First-principles data

Task: estimate the HSE06 result for a (1 0 0)-oriented surface of Y2Sb (space group P4/nmm, No. 129) (film thickness 6.6 Å).
Answer: calculated band gap 0.0 eV